{"compound": "Ba3ZnP2O", "space_group": "P4/mmm", "system": "at 3 GPa", "method": "PBEsol", "average volume per atom [Å³/atom]": 28}
{"compound": "Y2Sn", "space_group": "P4/nmm, no. 129", "method": "r2SCAN", "average volume per atom [Å³/atom]": 29}